With r2SCAN, we obtain for Sm₄Si₂O₇S₃ in I4₁/amd, no. 141 a field gradient Vzz (Si) of -2.63 ×10²¹ V/m² and a field gradient's asymmetry (Si) of 0.97.
With r2SCAN, we obtain for CaVNiP₂ in I4̄m2, no. 119 a states at the Fermi level of 0.31 per eV per atom.
With r2SCAN+rVV10, we obtain for C₁₅H₂₃AlSi in P1̄, no. 2 a field gradient Vzz (Al) of -5.98 ×10²¹ V/m², a field gradient's asymmetry (Al) of 0.63, a quadrupole coupling size (Al) of 21.2 MHz, a highest NQR line (Al) of 5.96 MHz, a field gradient Vzz (Si) of -0.50 ×10²¹ V/m² and a field gradient's asymmetry (Si) of 0.43.
Calculations on Mn₃Fe₃(PO₄)₄ in P2₁, no. 4 with r2SCAN+U yield an electrons per atom (filled shells, Mn 3d) of 5.2, a band centre from the valence band top (filled shells, Mn 3d) of -2.57 eV, an electrons per atom (filled shells, Fe 3d) of 6.2, a band centre from the valence band top (filled shells, Fe 3d) of -3.22 eV, an electrons per atom (filled shells, P 3p) of 1.0 and a band centre from the valence band top (filled shells, P 3p) of -6.59 eV.
Calculations on Co2NiGa in Cmcm with r2SCAN yield a plasma frequency of 2.67 eV, a rms Fermi velocity of 2.33 ×10⁵ m/s, a resistivity times mean free path of 17.6 ×10⁻¹⁶ Ω m², a lowest plasma frequency of 2.09 eV, a highest plasma frequency of 3.03 eV and a resistivity times mean free path along best axis of 14.3 ×10⁻¹⁶ Ω m².
Calculations on ScZrIrPt in F-43m with r2SCAN yield an interband ε2 (0.5 eV) of 103, an interband ε2 (0.75 eV) of 28, an interband ε2 (1 eV) of 17, an interband ε2 (1.25 eV) of 17, an interband ε2 (1.5 eV) of 16 and an interband ε2 (2 eV) of 5.7.
With r2SCAN, we obtain for Ho3Ir in Pnma a bulk modulus of 67 GPa.
With r2SCAN, we obtain for La₂Rh₃PtP₄ in P4̄m2, no. 115 a bulk modulus of 158 GPa.